DFT results

We ran r2SCAN+U on WFeLiO$_{4}$Cl in P2$_{1}$/m and found that its splitting between the top valence band and the next same-spin band is 0.00 eV.